First-principles data

Within DD-PBE0 on HSE06 geometries, the oxygen–vacancy complex (O<sub>i</sub>–V<sub>Si</sub>) in beta-silicon nitride (charge -3, spin 1/2, about Cs symmetry, nucleus: Si with 4 N at 1.73 to 1.75 Å, 2.86 Å from the atom with the most spin) is found to have a ∫(ρ↑ − ρ↓) dV over the atom's Voronoi cell of 0.001 electrons.